Simulation summary

Formula, Space group, Case, Method, Remark, Surface energy [J/m²]
MoHfN₂O₂, C2/m, "(110) surface, film thickness 11.2 Å", WC, doubtful: it includes the strain energy of another functional's geometry, 0.56